| Crystal | Functional | Remark | Result |
|---|---|---|---|
| LaTaO4(100) (P21/c)/Si(110) (Fd-3m) interface | r2SCAN+rVV10 | - | work of separation per unit area 1.40 J m-2; minimum distance across the interface d_min 1.75 Å; interfacial dipole shift -3.23 eV |
| Mo2C(010) (Pbcn)/Ta2O5(110) (C2/c) interface | r2SCAN+rVV10 | this method failed a lab check: work of separation | work of separation per unit area 2.03 J m-2 |
| InSe(0001) (P-6m2)/TiS2(0001) (P-3m1) interface | r2SCAN+rVV10 | - | work of separation per unit area 0.251 J m-2; minimum distance across the interface d_min 3.42 Å; interfacial dipole shift -0.369 eV |
| ZrW2(100) (Fd-3m)/Cu(100) (Fm-3m) interface | r2SCAN+rVV10 | - | work of separation per unit area 4.02 J m-2; minimum distance across the interface d_min 2.45 Å; work function difference (ZrW2 minus Cu) -0.400 eV |
| NiSi2(111) (Fm-3m)/Zr(0001) (P63/mmc) interface | r2SCAN+rVV10 | - | work of separation per unit area 3.67 J m-2; minimum distance across the interface d_min 2.57 Å; work function difference (NiSi2 minus Zr) 0.162 eV |
| Im-3m Na(100) on P63/mmc Ti2GaN(10-11), fit 4 | r2SCAN+rVV10 | - | work of separation per unit area 0.988 J m-2; minimum distance across the interface d_min 2.37 Å; work function difference (Na minus Ti2GaN) -1.73 eV |
| anti-rutile-structured Ti2N(110) covered by Ba(110) | r2SCAN+rVV10 | - | interface separation energy 1.73 J m-2; adhesion energy Wad (capped at twice the metal's surface energy) 0.798 J m-2; Young's contact angle 0 deg; separation between the metal and substrate slabs 2.34 Å |
| TlInTe2(110) (I4/mcm)/Tl2O(0001) (R-3m) interface | r2SCAN+rVV10 | - | work of separation per unit area 0.286 J m-2; minimum distance across the interface d_min 3.61 Å; interfacial dipole shift -0.0298 eV |